Simulation summary

compound & symmetry & case & theory & remark & top optical phonon [cm⁻¹] & experiment \\
\hline
La2GeMoO8 & No. 82 & (001) in-plane biaxial strain of +2.4% & PBEsol & without LO-TO splitting & 866 & - \\
LiSe2 (lithium selenide) & No. 14 & - & HSE06 & without LO-TO splitting & 346 & - \\
Al2BP3 & No. 119 & - & PET-OMAD-S (machine-learned potential) & without LO-TO splitting & 639 & - \\
Mo2TiSi3 (molybdenum titanium silicide) & No. 38 & -1.5% [010] uniaxial strain & r²SCAN & without LO-TO splitting & 398 & - \\
intermetallic Ta2Co & No. 140 & - & EAM (force field) & without LO-TO splitting & 304 & - \\
rhombohedral FeBiO3 & No. 161 & (10-10) in-plane biaxial strain of +1% & HSE06 & without LO-TO splitting & 673 & unstrained FeBiO3 (R3c): highest zone-centre phonon = 598.84 cm⁻¹ (E mode, highest Raman-active mode) \\
intermetallic La2PtPb3 & No. 44 & - & r²SCAN & without LO-TO splitting & 133 & - \\
intermetallic Pd5Ni & No. 123 & - & r²SCAN & without LO-TO splitting & 237 & - \\
intermetallic HfTiCu & No. 107 & -1.5% [100] uniaxial strain & PET-OMat-S (machine-learned potential) & without LO-TO splitting & 241 & - \\
NbVB8 (niobium vanadium boride) & No. 12 & under an applied pressure of 12 GPa & HSE06 & without LO-TO splitting & 955 & - \\
WTa5CN5 & No. 156 & - & PBEsol & without LO-TO splitting & 702 & - \\
intermetallic LaSc2Cu & No. 99 & - & LDA & without LO-TO splitting & 199 & - \\